Calculated properties

r²SCAN+rVV10 predicts that tetragonal Zr2Si (101)/orthorhombic Ru5Si3 (010) has a work of interfacial separation of 4.52 J/m², a closest atomic contact across the interface of 2.37 Å and a contact potential difference Φ(Zr2Si) − Φ(Ru5Si3) of -1.35 eV.

r²SCAN+rVV10 gives rhombohedral AlF3 (10-14)/orthorhombic Ag2GeO3 (001) a work of interfacial separation of 1.42 J/m², a closest atomic contact across the interface of 1.83 Å and an interface dipole barrier of 2.14 eV.